DFT-PBEsol predicts that a P dopant on a B site in orthorhombic RuB2 (space group Pmmn) (substitution level 1/16) has a mean density of states in a window of roughly ±0.4 eV centred on E_F of 0.289 states/eV per atom.

PET-OMat-S (machine-learned potential) predicts that trigonal HfZr2CN2 (space group P3m1) has a bulk modulus K of 232 GPa.

PBE+rVV10L gives a Si dopant on an Al site in hexagonal ordered Ti2In0.5Al0.5C (space group P-6m2) (substitution level 1/4) a mean density of states in a window of roughly ±0.4 eV centred on E_F of 0.350 states/eV per atom.

RPBE predicts that rock-salt ScSb (space group Fm-3m) has a mean density of states in a window of roughly ±0.2 eV centred on E_F of 0.178 states/eV per atom and a mean carrier speed at the Fermi energy of 6.573 10⁵ m/s.

PBE+D3(BJ) predicts that a 2D sheet of trigonal ordered In0.5Ga0.5Se (space group P-3m1) (number of layers: 2) has an IP of 5.69 eV.

DFT-PBE predicts that the (100) surface of WHfO4 (space group Pmn21) (4.6 Å film) has an electron affinity (EA) of 2.71 eV.

MACE-MPA-0 (machine-learned potential) predicts that CsRb2TaO8 (space group I-42m) has a bulk modulus K of 39 GPa.

DFT-PBE predicts that a (110)-oriented rock-salt ZnO surface (space group Fm-3m) (film thickness 6.0 Å) (remark: doubtful: it includes the strain energy of another functional's geometry) has a surface energy γ of 1.27 J/m².

MACE-MPA-0 (machine-learned potential) predicts that neutral interstitial O in orthorhombic ordered Mg0.5Cd0.5Se0.75Te0.25 (space group Pmm2) (32-atom simulation cell, with respect to the elemental phases) (remark: doubtful) has a ΔE_f of -1.41 eV.

PET-OMat-S (machine-learned potential) predicts that a (100)-oriented orthorhombic CrSnO4 surface (space group Cmmm) (film thickness 9.8 Å) has a surface energy γ of 1.02 J/m².

DFT-PBE predicts that cubic Rb2CrF6 (space group Fm-3m) has a magnetic moment of 0.22 Bohr magnetons per atom.

WC predicts that a neutral missing Y atom in tetragonal YSc4N5 (space group I4/m) (supercell size: 40 atoms) (remark: doubtful) has a total spin moment per cell of 0.086 μB and a maximum spin magnetic moment on a single atom of 0.022 μB.